Simulation summary

KAg3ZrS4 (P-43m) by DFT-LDA → hole mass (harmonic mean over directions) 0.717 m_e
rhombohedral CdPb3S2Se2 (R-3m), (11-20) facet, 6.2 Å thick by DFT (PBEsol) → calculated smallest direct gap 0.480 eV
rhombohedral CdS2SeZn2 (R3m), (11-20) facet, 7.9 Å thick by r2SCAN meta-GGA → electron affinity 3.7 eV
monoclinic O2Zr, substitutional Ru impurity at the Zr site, 1/8 substitution by HSE06 hybrid DFT → substitution energy 8.7 eV
VNbCSn (P-6m2), neutral V vacancy, 32-atom cell by r2SCAN meta-GGA → mean outward shift of the defect site's first shell of neighbours 0.037 Å, largest shift of a host atom 0.109 Å
Pt4AgCu5 (P4/mmm) by r2SCAN meta-GGA → volume 14 Å³/atom
ScSe2 (P-1), sheet, 2 layers by HISS+SOC → electron affinity 4.3 eV
Ba4P2S (I41/amd), Se substituting for P, 1 in 8 by DFT (PBEsol) → substitution energy -1.5 eV
OsHCl6 (C2/m) by HSE06+D3 → calculated band gap 1.7 eV
cubic N2Pt (Pa-3), substitutional Na impurity at the Pt site, 1/8 substitution by N12-SX (remark: doubtful: the moment doesn't fit the electron count, so bands are partly filled on this k-mesh) → calculated widest gap near the Fermi level 0.558 eV, calculated gap between filled and empty levels 0.000 eV, net spin moment of the cell 1.5 μB, largest spin moment on one atom 0.117 μB
cubic GeMgPdPt (F-43m), (110) facet, 8.8 Å thick by r2SCAN meta-GGA → density of states within about 0.2 eV of the Fermi level 0.422 states/eV per atom
monoclinic MnNa2O4Sn (P2/m), neutral O vacancy (next to 1 Mn, 3 Na and 2 Sn), 32-atom supercell, referenced to the pure elements by DFT (PBEsol) → formation energy 4.0 eV
monoclinic Al2C2MnMo3 (Cm) by BEEF-vdW → magnetic moment 0.2 μB/atom
orthorhombic B2GdRu2 (Fddd), (010) facet, 8.9 Å thick by r2SCAN meta-GGA → surface energy 2.1 J/m2
orthorhombic AuK2O2Rb3Te (Pmm2) by OFR2 (remark: doubtful) → hole mass (harmonic mean over directions) 1.926 m_e
RuRh2Pd (P4/mmm), (110) surface, 7.6 Å film by LDA (VWN) → density of states within about 0.2 eV of the Fermi level 1.331 states/eV per atom